r2SCAN+rVV10 run on C7H5Cl6OSb in P21/m finished: energy of formation = -0.41 eV per atom